{"compound": "tetragonal LaNiSb2", "space_group": "P4/nmm, tetragonal", "system": "neutral Sb antisite on the Ni site (SbNi), 32-atom supercell", "method": "BEEF-vdW", "density of states N(E) averaged over approximately E_F ± 0.4 eV [states/eV per atom]": 0.584}
{"compound": "Mg2Ti3AlS8", "space_group": "R-3m", "system": "Au substituting for Mg, 1 in 4", "method": "HSE06", "density of states N(E) averaged over approximately E_F ± 0.4 eV [states/eV per atom]": 0.103, "degree of spin polarisation around E_F [%]": 99.86, "total spin moment per cell [μ_B]": 5, "largest on-site spin moment [μ_B]": 0.846}